1. methylated amorphous SiO₂ with 2.8 × 10¹⁴ Si-CH₃/cm² and 1.4 × 10¹⁴ OH/cm² (SiOCH model), reaction [C4H9O3P]H* + RuCp2 → [C4H9O3P]Ru(C5H5)* + CpH (RuCp2 = bis(cyclopentadienyl)ruthenium) at a full inhibitor layer of butylphosphonic acid (bound by BuPO3H2 + OH* → PC4H10O3* + H2O; 0.7 per nm²), 10 Pa gas pressure, 1.45 nm² cell: transition-state theory on r2SCAN+rVV10 (remark: not checked against measurements; one patch of a glass that a learned potential made; the slab may have a lower form; with estimated vibrations) Arrhenius activation energy of the reaction from the adsorbed state at 250 °C 2.08 eV, base-10 logarithm of the Arrhenius A factor for reaction from the adsorbed precursor state in s⁻¹ at 250 °C 12.0, log10 k_fwd (k_fwd in s⁻¹, adsorbed reactant) at 250 °C -8.0, log10(k_rev/s⁻¹) at 250 °C 5.7, Arrhenius activation energy for desorption of the gaseous product at 250 °C 1.15 eV, log10 of the prefactor of desorption of the gaseous product in s⁻¹ at 250 °C 18.6
2. amorphous InGaZnO4, O atom (bonded to 3 In; 2.53 Å from the defect) at an O vacancy holding one H (charge +1; as H on metal; the missing O was bonded to 3 In and 1 Ga; nearest metals In at 1.9 Å, In at 2.1 Å, Ga at 2.4 Å, In at 2.4 Å and Ga at 3.3 Å): HSE06 on r2SCAN geometries (remark: such values missed their lab check; a learned potential made the glass; includes a lasting rearrangement of the glass) ¹⁷O C_Q 6.08 MHz